Computed values

The (100) surface of triclinic Sc₁₇AlMo₃O₃₆ (P1) was studied in DFT (r2SCAN), where its surface energy per unit area equals 0.85 J/m². The (011) surface of Y2Zn3 (Immm) was studied in DFT (r2SCAN), where its surface energy per unit area equals 1.08 J/m². Within DFT (r2SCAN), the (310) surface of B2 TiRe is found to have a surface energy per unit area of 3.03 J/m². The (20-25) surface of 9R-BaRuO3 (R-3m) was studied in DFT (r2SCAN), where its surface energy per unit area equals 0.99 J/m².